Within r2SCAN+rVV10, Hg2KRbBr6 (space group R3) is found to have a hole eff. mass (ab plane) of 0.73 m_0 and an effective mass of holes in the c direction of 0.62 m_0.